Calculated properties

HfZrTi2S4Se4 (C2/m); rVV10 (remark: doubtful: the cell and its end members may not have kept one structure); energy relative to the composition-weighted average of ZrTiS$_2$Se$_2$ and HfTiS$_2$Se$_2$ in their P2/m forms 0.142 meV/atom